{"formula": "iron gold oxide (FeAuO4)", "sg": "I41md", "xc": "r2SCAN+U shifted to the HSE06 gap", "computed absorption edge offset above Eg [eV]": 0.47, "energy at which direct absorption first reaches 10 per micrometre [eV]": 2.36, "optical absorption coefficient for vertical transitions at a wavelength of 589 nm [per μm]": 2.3, "ideal solar conversion efficiency of a 0.5 micron thick PV cell without phonon-assisted absorption [%]": 16.7}
{"formula": "potassium cobalt palladium oxide (K2CoPd2O6)", "sg": "C2/m", "xc": "r2SCAN+U shifted to the HSE06 gap", "computed absorption edge offset above Eg [eV]": 0.17, "energy at which direct absorption first reaches 10 per micrometre [eV]": 2.71, "optical absorption coefficient for vertical transitions at a wavelength of 589 nm [per μm]": 0.00, "ideal solar conversion efficiency of a 0.5 micron thick PV cell without phonon-assisted absorption [%]": 15.1}
{"formula": "cesium bismuth antimonide (Cs2BiSb2)", "sg": "Fmmm", "xc": "r2SCAN shifted to the HSE06 gap+SOC", "computed absorption edge offset above Eg [eV]": 0.07, "energy at which direct absorption first reaches 10 per micrometre [eV]": 0.95, "optical absorption coefficient for vertical transitions at a wavelength of 589 nm [per μm]": 16, "ideal solar conversion efficiency of a 0.5 micron thick PV cell without phonon-assisted absorption [%]": 9.6}
{"formula": "rubidium palladium selenide (RbPd2Se3)", "sg": "R-3m", "xc": "r2SCAN+rVV10 shifted to the HSE06 gap", "computed absorption edge offset above Eg [eV]": 0.03, "energy at which direct absorption first reaches 10 per micrometre [eV]": 1.67, "optical absorption coefficient for vertical transitions at a wavelength of 589 nm [per μm]": 30, "ideal solar conversion efficiency of a 0.5 micron thick PV cell without phonon-assisted absorption [%]": 32.1}
{"formula": "cesium cerium plutonium telluride (Cs3CePu2Te6)", "sg": "C2/m", "xc": "r2SCAN+rVV10 shifted to the HSE06 gap", "computed absorption edge offset above Eg [eV]": 0.72, "energy at which direct absorption first reaches 10 per micrometre [eV]": 3.13, "optical absorption coefficient for vertical transitions at a wavelength of 589 nm [per μm]": 0.13, "ideal solar conversion efficiency of a 0.5 micron thick PV cell without phonon-assisted absorption [%]": 12.5}
{"formula": "strontium chromium protactinium sulfide (Sr2CrPaS6)", "sg": "P21/c", "xc": "r2SCAN shifted to the HSE06 gap", "computed absorption edge offset above Eg [eV]": 0.13, "energy at which direct absorption first reaches 10 per micrometre [eV]": 2.71, "optical absorption coefficient for vertical transitions at a wavelength of 589 nm [per μm]": 0.00, "ideal solar conversion efficiency of a 0.5 micron thick PV cell without phonon-assisted absorption [%]": 10.1}
{"formula": "manganese palladium oxide (MnPd3O6)", "sg": "Cmmm", "xc": "r2SCAN+U shifted to the HSE06 gap", "computed absorption edge offset above Eg [eV]": 0.09, "energy at which direct absorption first reaches 10 per micrometre [eV]": 1.48, "optical absorption coefficient for vertical transitions at a wavelength of 589 nm [per μm]": 22, "ideal solar conversion efficiency of a 0.5 micron thick PV cell without phonon-assisted absorption [%]": 27.8}
{"formula": "Mg2MnSc3S8", "sg": "C2/m", "xc": "r2SCAN shifted to the HSE06 gap", "computed absorption edge offset above Eg [eV]": 0.20, "energy at which direct absorption first reaches 10 per micrometre [eV]": 1.19, "optical absorption coefficient for vertical transitions at a wavelength of 589 nm [per μm]": 8.2, "ideal solar conversion efficiency of a 0.5 micron thick PV cell without phonon-assisted absorption [%]": 23.3}
{"formula": "ordered GeTe0.875Se0.125", "sg": "R3m", "xc": "r2SCAN+rVV10 shifted to the HSE06 gap", "computed absorption edge offset above Eg [eV]": 0.30, "energy at which direct absorption first reaches 10 per micrometre [eV]": 1.17, "optical absorption coefficient for vertical transitions at a wavelength of 589 nm [per μm]": 110, "ideal solar conversion efficiency of a 0.5 micron thick PV cell without phonon-assisted absorption [%]": 17.3}
{"formula": "copper vanadium oxide (Cu7V6O19)", "sg": "P-1", "xc": "r2SCAN+U shifted to the HSE06 gap", "computed absorption edge offset above Eg [eV]": 0.04, "energy at which direct absorption first reaches 10 per micrometre [eV]": 1.89, "optical absorption coefficient for vertical transitions at a wavelength of 589 nm [per μm]": 11, "ideal solar conversion efficiency of a 0.5 micron thick PV cell without phonon-assisted absorption [%]": 27.9}
{"formula": "BaCdOPo", "sg": "P63mc", "xc": "r2SCAN+rVV10 shifted to the HSE06 gap", "computed absorption edge offset above Eg [eV]": 0.03, "energy at which direct absorption first reaches 10 per micrometre [eV]": 2.47, "optical absorption coefficient for vertical transitions at a wavelength of 589 nm [per μm]": 4.8, "ideal solar conversion efficiency of a 0.5 micron thick PV cell without phonon-assisted absorption [%]": 29.4}
{"formula": "TlI3", "sg": "R-3m", "xc": "r2SCAN+rVV10 shifted to the HSE06 gap", "computed absorption edge offset above Eg [eV]": 0.56, "energy at which direct absorption first reaches 10 per micrometre [eV]": 1.97, "optical absorption coefficient for vertical transitions at a wavelength of 589 nm [per μm]": 14, "ideal solar conversion efficiency of a 0.5 micron thick PV cell without phonon-assisted absorption [%]": 15.9}
{"formula": "SnSbS2Cl", "sg": "P21/m", "xc": "r2SCAN+rVV10 shifted to the HSE06 gap", "computed absorption edge offset above Eg [eV]": 0.12, "energy at which direct absorption first reaches 10 per micrometre [eV]": 1.83, "ideal solar conversion efficiency of a 0.5 micron thick PV cell without phonon-assisted absorption [%]": 26.1}
{"formula": "BiMgCo3O8", "sg": "R-3m", "xc": "r2SCAN+U shifted to the HSE06 gap", "computed absorption edge offset above Eg [eV]": 0.64, "energy at which direct absorption first reaches 10 per micrometre [eV]": 2.70, "optical absorption coefficient for vertical transitions at a wavelength of 589 nm [per μm]": 3.3, "ideal solar conversion efficiency of a 0.5 micron thick PV cell without phonon-assisted absorption [%]": 14.3}
{"formula": "barium rhodium bromide (Ba5RhBr5)", "sg": "C2/m", "xc": "r2SCAN+rVV10 shifted to the HSE06 gap", "computed absorption edge offset above Eg [eV]": 0.22, "energy at which direct absorption first reaches 10 per micrometre [eV]": 0.79, "optical absorption coefficient for vertical transitions at a wavelength of 589 nm [per μm]": 12, "ideal solar conversion efficiency of a 0.5 micron thick PV cell without phonon-assisted absorption [%]": 11.4}
{"formula": "FrPdF5", "sg": "Imma", "xc": "r2SCAN shifted to the HSE06 gap", "computed absorption edge offset above Eg [eV]": 0.56, "energy at which direct absorption first reaches 10 per micrometre [eV]": 2.71, "optical absorption coefficient for vertical transitions at a wavelength of 589 nm [per μm]": 0.00, "ideal solar conversion efficiency of a 0.5 micron thick PV cell without phonon-assisted absorption [%]": 8.7}
{"formula": "C6H6CuIN2O", "sg": "P21/c", "xc": "r2SCAN+rVV10 shifted to the HSE06 gap", "computed absorption edge offset above Eg [eV]": 0.46, "energy at which direct absorption first reaches 10 per micrometre [eV]": 3.53, "optical absorption coefficient for vertical transitions at a wavelength of 589 nm [per μm]": 0.00, "ideal solar conversion efficiency of a 0.5 micron thick PV cell without phonon-assisted absorption [%]": 9.2}
{"formula": "potassium palladium rhodium oxide (K3PdRh3O8)", "sg": "R-3m", "xc": "r2SCAN shifted to the HSE06 gap", "computed absorption edge offset above Eg [eV]": 0.05, "energy at which direct absorption first reaches 10 per micrometre [eV]": 2.21, "optical absorption coefficient for vertical transitions at a wavelength of 589 nm [per μm]": 3.2, "ideal solar conversion efficiency of a 0.5 micron thick PV cell without phonon-assisted absorption [%]": 21.3}
{"formula": "MnO6SbV", "sg": "Pbcn", "xc": "r2SCAN+U shifted to the HSE06 gap", "computed absorption edge offset above Eg [eV]": 0.48, "energy at which direct absorption first reaches 10 per micrometre [eV]": 2.83, "optical absorption coefficient for vertical transitions at a wavelength of 589 nm [per μm]": 0.00, "ideal solar conversion efficiency of a 0.5 micron thick PV cell without phonon-assisted absorption [%]": 9.6}
{"formula": "AtK5O6", "sg": "C2/m", "xc": "r2SCAN shifted to the HSE06 gap", "computed absorption edge offset above Eg [eV]": 0.57, "energy at which direct absorption first reaches 10 per micrometre [eV]": 3.61, "optical absorption coefficient for vertical transitions at a wavelength of 589 nm [per μm]": 0.00, "ideal solar conversion efficiency of a 0.5 micron thick PV cell without phonon-assisted absorption [%]": 3.2}
{"formula": "Br3I4Nb3S", "sg": "P3m1", "xc": "r2SCAN+rVV10 shifted to the HSE06 gap", "computed absorption edge offset above Eg [eV]": 0.00, "energy at which direct absorption first reaches 10 per micrometre [eV]": 1.71, "optical absorption coefficient for vertical transitions at a wavelength of 589 nm [per μm]": 11, "ideal solar conversion efficiency of a 0.5 micron thick PV cell without phonon-assisted absorption [%]": 31.8}
{"formula": "As4SnTe7", "sg": "P-3m1", "xc": "r2SCAN+rVV10 shifted to the HSE06 gap", "computed absorption edge offset above Eg [eV]": 0.05, "energy at which direct absorption first reaches 10 per micrometre [eV]": 0.69, "optical absorption coefficient for vertical transitions at a wavelength of 589 nm [per μm]": 140, "ideal solar conversion efficiency of a 0.5 micron thick PV cell without phonon-assisted absorption [%]": 10.6}
{"formula": "Pb2GeS4", "sg": "P21/c", "xc": "r2SCAN shifted to the HSE06 gap+SOC", "computed absorption edge offset above Eg [eV]": 0.25, "energy at which direct absorption first reaches 10 per micrometre [eV]": 2.85, "optical absorption coefficient for vertical transitions at a wavelength of 589 nm [per μm]": 0.00, "ideal solar conversion efficiency of a 0.5 micron thick PV cell without phonon-assisted absorption [%]": 9.5}
{"formula": "Cs2PdBi2", "sg": "Cmcm", "xc": "r2SCAN shifted to the HSE06 gap+SOC", "computed absorption edge offset above Eg [eV]": 0.23, "energy at which direct absorption first reaches 10 per micrometre [eV]": 1.29, "optical absorption coefficient for vertical transitions at a wavelength of 589 nm [per μm]": 40, "ideal solar conversion efficiency of a 0.5 micron thick PV cell without phonon-assisted absorption [%]": 24.6}